Computed values

## Pt$_{4}$GeV (space group P-6m2, no. 187)
r2SCAN results
degree of spin polarisation around E$_{F}$: 49.48 %
largest local spin magnetic moment μ$_{spin}$: 1.637 Bohr magnetons

## NiCoC2O6 (space group R-3, #148)
LDA results
remark: doubtful
degree of spin polarisation around E$_{F}$: -73.58 %

## TaV2MoSe6 (space group R3), +2.25% biaxial strain in the (0001) plane
PBE results
remark: doubtful: the average over energy may be far from the value at the Fermi level itself, and can even change the other way
degree of spin polarisation around E$_{F}$: 19.33 %

## Ba$_{2}$Mn$_{3}$As$_{2}$O$_{2}$ (space group I-4m2, no. 119), uniaxially strained by -1% along [110]
revPBE results
remark: doubtful
degree of spin polarisation around E$_{F}$: -49.98 %

## TiCr$_{3}$O$_{6}$ (space group R3, no. 146), +2% strain along the [1-100] axis, no transverse cell relaxation
PBEsol results
degree of spin polarisation around E$_{F}$: -99.48 %
largest local spin magnetic moment μ$_{spin}$: 2.221 Bohr magnetons
E$_{strained}$ − E$_{unstrained}$: 3.521 meV per atom
σ (uniaxial, tension positive): 5.907 GPa

## Ca2TiVO6 (space group P4/mmm), at 3 GPa
PBEsol results
degree of spin polarisation around E$_{F}$: 35.52 %

## rutile MoO$_{2}$ (space group P4$_{2}$/mnm, no. 136)
r2SCAN results
degree of spin polarisation around E$_{F}$: 99.99 %
largest local spin magnetic moment μ$_{spin}$: 1.895 Bohr magnetons

## double perovskite Ba$_{2}$CaIrO$_{6}$
PBEsol results
degree of spin polarisation around E$_{F}$: 25.78 %
largest local spin magnetic moment μ$_{spin}$: 1.283 Bohr magnetons

## GdCuAs$_{2}$ (space group P4/nmm, no. 129)
PW91+U results
remark: doubtful
degree of spin polarisation around E$_{F}$: -1.16 %

## MnFeCo$_{3}$Ni$_{3}$ (space group P-4m2, no. 115)
r2SCAN results
remark: doubtful: two programs disagree under PBEsol
degree of spin polarisation around E$_{F}$: -47.96 %

## Hg2Mn2SeTe3 (space group P3m1)
PBE results
remark: doubtful
degree of spin polarisation around E$_{F}$: 6.89 %

## HfVN$_{2}$ (space group P4/mmm, no. 123)
r2SCAN results
remark: doubtful
degree of spin polarisation around E$_{F}$: 41.97 %
largest local spin magnetic moment μ$_{spin}$: 1.790 Bohr magnetons

## Co$_{2}$GeSi (space group Pmn2$_{1}$, no. 31)
PBEsol results
degree of spin polarisation around E$_{F}$: -22.98 %
largest local spin magnetic moment μ$_{spin}$: 0.289 Bohr magnetons

## Ti$_{4}$Co$_{5}$Ni (space group P4/mmm, no. 123)
PBEsol results
degree of spin polarisation around E$_{F}$: -10.84 %

## NbMoO5 (space group Amm2), on the lattice of VMoO5
PBE results
degree of spin polarisation around E$_{F}$: 21.60 %
largest local spin magnetic moment μ$_{spin}$: 0.265 Bohr magnetons

## Cs$_{2}$AgTiF$_{6}$ (space group Fm-3m, no. 225)
PBEsol results
degree of spin polarisation around E$_{F}$: 99.57 %
largest local spin magnetic moment μ$_{spin}$: 0.885 Bohr magnetons

## TiYAl$_{2}$O$_{6}$ (space group P-3m1, no. 164)
r2SCAN results
degree of spin polarisation around E$_{F}$: 100 %
largest local spin magnetic moment μ$_{spin}$: 0.915 Bohr magnetons

## Mg$_{2}$CrB$_{6}$ (space group P6/mmm, no. 191)
r2SCAN results
degree of spin polarisation around E$_{F}$: 42.75 %
largest local spin magnetic moment μ$_{spin}$: 2.285 Bohr magnetons

## MgCuZn4O6 (space group P3m1), +1.5% biaxial strain in the (0001) plane
PBE results
remark: doubtful
degree of spin polarisation around E$_{F}$: -34.41 %

## alpha′-CoFe, at a pressure of 15 GPa
r2SCAN results
remark: doubtful
degree of spin polarisation around E$_{F}$: -35.44 %

## FeCo$_{2}$ (space group R3m, no. 160), +1.5% isotropic strain within the (10-10) plane
PBEsol results
remark: doubtful
degree of spin polarisation around E$_{F}$: -38.24 %
E$_{strained}$ − E$_{unstrained}$: 5.212 meV per atom

## Cu2CdSnO4 (space group P-3m1), +1.2% biaxial strain in the (0001) plane
PBEsol results
degree of spin polarisation around E$_{F}$: -36.25 %
largest local spin magnetic moment μ$_{spin}$: 0.177 Bohr magnetons
E$_{strained}$ − E$_{unstrained}$: 1.331 meV per atom
average in-plane stress (tensile positive): 1.394 GPa

## CrTi$_{6}$C$_{4}$Ge (space group P-6m2, no. 187)
PBE results
degree of spin polarisation around E$_{F}$: 4.38 %

## BaSrRu2O6 (space group Imm2), -1% biaxial strain in the (001) plane
LDA results
degree of spin polarisation around E$_{F}$: 3.96 %
largest local spin magnetic moment μ$_{spin}$: 0.453 Bohr magnetons
E$_{strained}$ − E$_{unstrained}$: 2.357 meV per atom
average in-plane stress (tensile positive): -3.084 GPa